Compound	Symmetry	System	Functional	Remark	Lowest principal value of the defect elastic dipole, q = +1, Fermi energy at the valence-band maximum (expansion positive) [eV]	Intermediate principal double-force moment of the defect (elastic dipole, positive = expansive), charge +1, Fermi level at the top of the valence band [eV]	P_max(q = +1, E_F = E_VBM), largest eigenvalue of the elastic dipole tensor (positive = expansion) [eV]
monoclinic hafnium dioxide	P21/c, No. 14	C incorporated on the O sublattice next to N incorporated on the O sublattice (CO–NO), in its lowest form at each charge	DD-r2SCAN	not checked against measurements	-5.4	1.9	4.5
3C-carborundum	F-43m, No. 216	O incorporated on the C sublattice next to a H interstitial defect (O_C–H_i), in its lowest form at each charge	HSE06	not checked against measurements	1.2	1.6	12.7